andalusite (Al2SiO5); SevenNet-0 (machine-learned potential); formation energy from the elements: -2.97 eV/atom [experimental value: formation enthalpy -2591.9 kJ/mol, or -3.3579 eV/atom (andalusite, 298 K, adjusted within uncertainties for consistency among polymorphs, calorimetry and phase equilibria)]
tetragonal TiHfPb2O6 [#99]; r2SCAN; volume: 13.4 Å³ per atom